trinickel diselenide [Cmcm] (at the lattice parameters of Ni3S2) was studied in GGA-PBEsol, where its density of states within about 0.2 eV of the Fermi level equals 0.636 states/eV per atom.
Within BLYP, delta-Pd2Al3 [P-3m1] (+3.38% shear strain between [0001] and [11-20]) is found to have a density of states within about 0.2 eV of the Fermi level of 0.233 states/eV per atom.
Within HSE, MnB [Cmcm] (+2% biaxial strain in the (001) plane) is found to have a density of states within about 0.2 eV of the Fermi level of 0.260 states/eV per atom, a spin polarisation near the Fermi level of -10.96 % and a largest spin moment on one atom of 2.750 μB.
Pt2AgNiSi4 [Pm] was studied in BLYP, where its density of states within about 0.2 eV of the Fermi level equals 0.329 states/eV per atom.
Within r²SCAN, Mn4HgGaC2 [P-6m2] (no spin) is found to have a density of states within about 0.2 eV of the Fermi level of 1.349 states/eV per atom and an energy relative to the ferromagnetic start of 750.0 meV per Mn atom.
Within MN12-L, C15b MgYNi4 is found to have a density of states within about 0.2 eV of the Fermi level of 0.618 states/eV per atom.
Within rSCAN, Mo2Cr2C3 [C2/m] (uniaxially strained by +1.5% along [010]) is found to have a density of states within about 0.2 eV of the Fermi level of 0.682 states/eV per atom.
LuPt2Ni [P4/mmm] was studied in LDA, where its density of states within about 0.2 eV of the Fermi level equals 0.865 states/eV per atom, its mean Fermi velocity equals 2.939 10⁵ m/s, its spin polarisation near the Fermi level equals -17.16 % and its largest spin moment on one atom equals 0.206 μB.
YPd4Cu2Si [R-3m] ((0001)-plane biaxial strain: +1.5%, cell clamped out of plane) was studied in LDA, where its density of states within about 0.2 eV of the Fermi level equals 0.479 states/eV per atom.
Ni4Al5 [P-1] was studied in LDA, where its density of states within about 0.2 eV of the Fermi level equals 0.320 states/eV per atom.
1T-tantalum disulfide [P-3m1] was studied in LDA, where its density of states within about 0.2 eV of the Fermi level equals 0.457 states/eV per atom and its mean Fermi velocity equals 5.725 10⁵ m/s.
ZrSe [P63/mmc] was studied in SOGGA, where its density of states within about 0.2 eV of the Fermi level equals 0.343 states/eV per atom, its mean Fermi velocity equals 3.917 10⁵ m/s, its shear modulus (Hill average) equals 85.82 GPa, its Young's modulus (Hill average) equals 212.4 GPa, its elastic constant C11 equals 193.0 GPa and its elastic constant C12 equals 92.47 GPa.